First-principles data

Task: estimate the r²SCAN result for MgCdTe2 [Pmn21].
Answer: min. optical phonon freq. at Γ (imag. as negative) 31.41 cm⁻¹, mean κ$_{lat}$ (T = 300 K) 4.865 W/(m K) and average κ$_L$ at room temperature (isotopically pure) 4.971 W/(m K)